Crystal	Symmetry	Functional	Remark	Result
monoclinic Y5Pb2O12	#12	HSE06	-	theoretical electronic band gap 0.00 eV
trigonal La3Mg2Ga	#164	PBEsol	without LO-TO splitting	highest optical phonon frequency at Γ 214 cm-1
rhombohedral ordered In0.875Al0.125As	#160	PBEsol	without LO-TO splitting	highest optical phonon frequency at Γ 349 cm-1
Sc2NiAs	Amm2	LDA	-	minimum optical phonon frequency ω_min at the Γ point (imaginary modes negative) 124.8 cm-1